First-principles data

amorphous-phase InGaZnO4, Zn atom (bonded to 4 O; to 5 O without the defect; 2.57 Å from the defect) at an O vacancy (charge +2; the missing O was bonded to 2 In and 2 Zn; nearest metals Zn at 2.1 Å, In at 2.3 Å, In at 2.4 Å, Zn at 2.6 Å and Ga at 3.2 Å) / r2SCAN (remark: such values missed their lab check; a learned potential made the glass) / ⁶⁷Zn quadrupole coupling C_Q (eQV_zz/h): 23.4 MHz / asymmetry parameter η of the electric field gradient tensor: 0.03
Be-substituted polar orthorhombic Hf0.5Zr0.5O2 with Be on 3.12% of cation sites and 1.56% of the O sites vacant to compensate it, film orientation (001), biaxial strain +2%, alloy model: one Zr16Hf15BeO63 SQS, domain state: single, tensor axes: 1 = long axis, 3 = P direction from the fluorite reference / PBEsol (remark: not checked against measurements) / piezoelectric strain coefficient d33,f of a clamped thin film, normal to the film plane: -5.64 pm/V
AlMe3 adsorbed on hydroxylated α-Al2O3(1-102), with 4.1 terminal OH and 4.1 bridging OH per nm², adsorbed as the whole molecule, 0.82 per square nanometre / ωB97M-V//r2SCAN+rVV10 (remark: not checked against measurements; counts from the monomer, though the vapour can be largely dimers; at best metastable, as a reacted form is lower in r2SCAN+rVV10) / binding energy to the surface (negative if bound): -1.88 eV
Si(CH3)2 adsorbed on Mo(110) / r2SCAN+rVV10//rev-vdW-DF2 (remark: the same calculation in rev-vdW-DF2 missed its lab check) / E_form (ref. CH4(g), SiH4(g), H2(g)): -0.77 eV
non-crystalline TiO2 with 4.1 surface OH groups per square nanometer, tris(acetylacetonato)ruthenium adsorbed, 1.46 nm² periodic slab model / transition-state theory on rev-vdW-DF2//r2SCAN+rVV10 (remark: not checked against measurements; a lower, reacted state exists; one patch of a glass that a learned potential made) / Arrhenius E_des for intact molecular desorption at 250 °C: 1.12 eV / log10 of the first-order rate constant for molecular desorption in s⁻¹ at 150 °C: 7.1 / log10 of the first-order rate constant for molecular desorption in s⁻¹ at 250 °C: 9.6 / log10 of the first-order rate constant for molecular desorption in s⁻¹ at 350 °C: 11.4 / log10 of the first-order rate constant for molecular desorption in s⁻¹ at 450 °C: 12.6
initially clean MgO(100) with 17.0 adsorbed HF molecules per nm², removal of one surface atom as H2O(g), in-plane supercell area: 1.41 nm2 / rev-vdW-DF2//r2SCAN+rVV10 (remark: not checked against measurements; a rebuilt layer, which a real surface needn't reach; an upper bound) / energy required for removal at the least strongly held site found, any ligands being taken from the surface: 0.80 eV
initially bare TiN(100), then modified (N replaced by 3 Cl: 1.4 per nm²), recoil ejection of Cl from the surface, topmost Cl, bonded to 1 surface Ti atom, initial velocity along the outward normal, 0.71 nm² supercell, T = 0 K / r2SCAN molecular dynamics (remark: not checked against measurements; the fragment may still share charge with the slab where its flight was stopped; from the kinematics of one elastic head-on hit from behind, so not a sputtering threshold) / He ion energy at which the maximum energy transfer equals the threshold recoil energy: 11.4 eV / Ne ion energy at which the maximum energy transfer equals the threshold recoil energy: 4.51 eV / Ar ion energy at which the maximum energy transfer equals the threshold recoil energy: 4.19 eV / Kr ion energy at which the maximum energy transfer equals the threshold recoil energy: 4.99 eV / Xe ion energy at which the maximum energy transfer equals the threshold recoil energy: 6.23 eV / electron beam energy at the knock-on threshold: 63.5 keV
non-crystalline SiO2 with 4.1 surface OH groups per square nanometer, reaction O-H* + Ru(dmpd)2 → O-Ru(dmpd)* + Hdmpd (Ru(dmpd)2 = bis(2,4-dimethylpentadienyl)ruthenium) at a full inhibitor layer of bis(dimethylamino)dimethylsilane (bound by SiMe2(NMe2)2 + H* → SiC4H12N* + C2H7N; 2.1 per nm²), 1.45 nm² periodic slab model / HSE06-D3(BJ)//r2SCAN+rVV10 (remark: not checked against measurements; one patch of a glass that a learned potential made; the separated products may be too high; the slab has a lower form) / reaction energy between isolated reactants and isolated products: 1.50 eV
a-Al2O3/(-201) β-Ga2O3 heterostructure, mean line of the regular Ga atoms inside the β-Ga2O3 in a stack / HSE06 ΔSCF (remark: one small model of the interface; the glass has partly ordered) / difference of the Ga 2p binding energy from that of gaseous GaCl3 (the solid's counted from the valence band maximum of β-Ga2O3, and the gas's from the vacuum level): -11.45 eV
nitrogen substituting for oxygen in amorphous indium gallium zinc oxide (In:Ga:Zn = 1:3:2), O site, originally CN = 3 with r(O–Ga) = 1.87, 1.87, 1.88 Å / HSE06 (relaxed in HSE06) (remark: a learned potential made the glass; not checked against measurements, and a related check on crystals missed; one site in one model) / (+/0) CTL below the CBM: 1.83 eV / (0/−) CTL below the CBM: 1.08 eV / (+/−) CTL above the VBM: 1.53 eV / (+/0) CTL above the VBM: 1.16 eV / (0/−) CTL above the VBM: 1.91 eV
W(110) (clean surface), tetrakis(dimethylamido)hafnium adsorbed on a full inhibitor layer of butanethiol (bound by BuSH → C4H9* + S* + ½ H2; 2.7 per nm²), 1.48 nm² periodic slab model / r2SCAN+rVV10 / smallest separation between an Hf atom of the molecule and an H atom of an inhibitor: 3.25 angstrom / elevation of the precursor's Hf above the highest non-hydrogen atom of the undisturbed layer: 2.2 angstrom / net Bader charge of the adsorbed molecule: 0.01 e
V (single atom) / free-standing pristine 1L InSe, transition state for permeation through the layer / r2SCAN+rVV10 (remark: the highest hop lies on one face, not in the crossing) / atom-to-midplane distance of the sheet: 4.30 angstrom / Bader charge on the V atom: 0.74 e / minimum V–Se distance: 2.55 angstrom / E_def of the sheet: 0.16 eV